When Be2Zn5S7 (R3m) (+1% biaxial strain in the (0001) plane) is calculated with r²SCAN+rVV10, the hole conductivity effective mass (directional harmonic mean) is 0.565 m_0, the ΔE vs. the undeformed cell is 1.889 meV atom⁻¹ and the direction-averaged in-plane stress σ_ip (positive for tension) is 1.662 GPa.